Computed values

WC gives Hf₃Sn (Pm3̄m, #221) a DOS near E_F (about ±0.2 eV) of 0.938 states/eV per atom and an avg. Fermi velocity v_F of 3.123 10⁵ m/s.
LDA predicts that In₄AlN₄Sb (R3m, #160) ((0001) in-plane biaxial strain of +1%) has a DOS near E_F (about ±0.2 eV) of 0.157 states/eV per atom.
r2SCAN gives MnCu₅P (P4/mmm, #123) a DOS near E_F (about ±0.2 eV) of 0.380 states/eV per atom, a spin polarization near E_F of -11.06 % and a max. atomic spin moment m_s of 4.071 μB.
PBEsol gives Sn₂Ge₃Se₃Te₂ (R3̄m, #166) a DOS near E_F (about ±0.2 eV) of 0.037 states/eV per atom.
r2SCAN predicts that HfZr₇ (Immm, #71) has a DOS near E_F (about ±0.2 eV) of 0.973 states/eV per atom.
HSE06 predicts that B2 PdIn ((111) in-plane biaxial strain of -1.5%) has a DOS near E_F (about ±0.2 eV) of 0.249 states/eV per atom, an avg. Fermi velocity v_F of 14.29 10⁵ m/s, an energy difference ΔE with respect to the unstrained lattice of 2.976 meV atom⁻¹ and a mean in-plane normal stress in the tension-positive convention of -2.259 GPa.
WC predicts that MgSn₃C (Pm3̄m, #221) has a DOS near E_F (about ±0.2 eV) of 0.620 states/eV per atom.
HSE06 predicts that ZnGaSnBi₃ (Imm2, #44) (with the lattice vectors of ZnGaSnSb₃) has a DOS near E_F (about ±0.2 eV) of 0.043 states/eV per atom.
WC gives TaV₄Mo (Cmmm, #65) a DOS near E_F (about ±0.2 eV) of 1.270 states/eV per atom.
PBEsol predicts that Pb₂Cd₃SeTe₄ (I4mm, #107) has a DOS near E_F (about ±0.2 eV) of 0.232 states/eV per atom.
PBEsol predicts that Ta3VC4 (Pm-3m) (+0.8% uniaxial strain along [001]) has a DOS near E_F (about ±0.2 eV) of 0.441 states/eV per atom, an energy difference ΔE with respect to the unstrained lattice of 1.041 meV atom⁻¹ and a longitudinal stress in uniaxial tension (+) or compression (−) of 4.688 GPa.
PBEsol predicts that Cr₅Ir (P4/mmm, #123) (under 2 GPa pressure) (remark: doubtful: the average over energy may be far from the value at the Fermi level itself, and can even change the other way) has a DOS near E_F (about ±0.2 eV) of 1.016 states/eV per atom.
HSE06 predicts that AuSnBi (Cm, #8) has a DOS near E_F (about ±0.2 eV) of 0.252 states/eV per atom and an avg. Fermi velocity v_F of 8.314 10⁵ m/s.
PBEsol predicts that PdAs₂O₆ (P3̄1m, #162) (biaxially strained by +1% in the (101̄0) plane, cell otherwise fixed) has a DOS near E_F (about ±0.2 eV) of 0.447 states/eV per atom, an energy difference ΔE with respect to the unstrained lattice of 2.104 meV atom⁻¹ and a mean in-plane normal stress in the tension-positive convention of 3.347 GPa.
HSE06 predicts that NiIr₇ (I4/mmm, #139) (with the lattice vectors of NiCu₇) has a DOS near E_F (about ±0.2 eV) of 0.670 states/eV per atom.
r2SCAN gives RuNi₂Si₂ (I4/mmm, #139) a DOS near E_F (about ±0.2 eV) of 0.412 states/eV per atom.
N12 predicts that TaW₂Ti₄Nb₂ (C2/m, #12) has a DOS near E_F (about ±0.2 eV) of 1.484 states/eV per atom.
rev-vdW-DF2 predicts that TiPt2S2Se4 (P3m1) (on the lattice of ZrPt2S2Se4) has a DOS near E_F (about ±0.2 eV) of 0.329 states/eV per atom.
PBEsol predicts that BaAgAl₃ (I4mm, #107) has a DOS near E_F (about ±0.2 eV) of 0.465 states/eV per atom, a Hill shear modulus of 34.64 GPa, a Young's modulus E in the Hill approximation of 87.14 GPa, a C11 of 106.6 GPa, a C12 of 22.12 GPa and a C13 of 48.48 GPa.
r2SCAN gives Cu₂GaMnSe₄ (I4̄2m, #121) a DOS near E_F (about ±0.2 eV) of 0.372 states/eV per atom, a spin polarization near E_F of 89.85 % and a max. atomic spin moment m_s of 4.226 μB.
SCAN+rVV10 predicts that Nb4Ru2Mo3 (P-3m1) has a DOS near E_F (about ±0.2 eV) of 0.617 states/eV per atom.
PBEsol predicts that Co₃PtCu₄ (P2/m, #10) (biaxially strained by +1.6% in the (001) plane, cell otherwise fixed) has a DOS near E_F (about ±0.2 eV) of 0.996 states/eV per atom, a spin polarization near E_F of -63.58 %, a max. atomic spin moment m_s of 1.742 μB, an energy difference ΔE with respect to the unstrained lattice of 7.256 meV atom⁻¹ and a mean in-plane normal stress in the tension-positive convention of 6.244 GPa.
rVV10 gives FeNi₂Ga (P4/mmm, #123) a DOS near E_F (about ±0.2 eV) of 0.913 states/eV per atom, an avg. Fermi velocity v_F of 1.916 10⁵ m/s, a spin polarization near E_F of -76.85 %, a max. atomic spin moment m_s of 2.461 μB, a magnetocrystalline anisotropy per atom (positive favours an easy axis over an easy plane) of 0.067 meV atom⁻¹ and a uniaxial magnetocrystalline anisotropy constant K_u (positive for easy axis) of 0.900 MJ/m³.
PBEsol predicts that Cs₂IrCl₂Br₄ (I4/mmm, #139) has a DOS near E_F (about ±0.2 eV) of 0.822 states/eV per atom.